First-principles data

Calculations on TiSi₃C₄ in P3m1 with PBEsol yield a B0 of 204 GPa.
Calculations on Cd₆S₂Se₃Te in P3m1 with PBEsol yield a B0 of 52 GPa.
Calculations on Be₃ZnS₃Te in R3m with PET-MAD-S 1.6 (machine-learned potential) yield a B0 of 78 GPa.
With PBEsol, we obtain for HfCo₂Ag in P4/mmm a B0 of 187 GPa.
Calculations on Ca₆SSe₃Te₂ in C2/m with PBEsol yield a B0 of 48 GPa.
Calculations on K₂MgBr₂I₂ in I4/mmm with SevenNet-0 (machine-learned potential) yield a B0 of 18 GPa.
Calculations on Cd₃HgZn₂Te₆ in P3m1 with PET-OMat-S (machine-learned potential) yield a B0 of 36 GPa.
With PBEsol, we obtain for ZrV₄W in F-43m a B0 of 198 GPa.
With PET-OMAD-S (machine-learned potential), we obtain for Nb₄Mo in I4/m a B0 of 167 GPa.
With PET-OMat-S (machine-learned potential), we obtain for VNbP₂ in P-3m1 a B0 of 158 GPa.
With r2SCAN, we obtain for NbNi2 in Immm a B0 of 143 GPa.
Calculations on BaIn2O4 in Fd-3m with PBEsol yield a B0 of 117 GPa.
Calculations on ScRuGa in P-62m with PET-OMat-S (machine-learned potential) yield a B0 of 133 GPa.
Calculations on CaSi3Ge in Fmm2 with PET-OMat-S (machine-learned potential) yield a B0 of 63 GPa.
With MACE-MPA-0+D3(BJ) (machine-learned potential), we obtain for Mg2Zn3Se3Te2 in Cm a B0 of 51 GPa.
With PBEsol, we obtain for LaAg₄Zn in Cmmm a B0 of 91 GPa.
With PBEsol, we obtain for Ti3Mo2Pt in P4/mmm a B0 of 197 GPa.
Calculations on K₄PtP₂S₈ in P-1 with B3LYP yield a B0 of 11 GPa.
With MACE-MPA-0 (machine-learned potential), we obtain for Sr2Ir2AlSi in P4mm a B0 of 44 GPa.
With PBEsol, we obtain for Nb₄Pt in Fmmm a B0 of 203 GPa.
With SevenNet-l3i5 (machine-learned potential), we obtain for V2WTa2 in R-3m a B0 of 224 GPa.
Calculations on Ta2IrCo5 in Amm2 with PET-OMat-S (machine-learned potential) yield a B0 of 240 GPa.
Calculations on Zr₃W₃Ge₂Si in P-62m with PBEsol yield a B0 of 194 GPa.
With r2SCAN, we obtain for LaWO₄ in Cmmm a B0 of 174 GPa.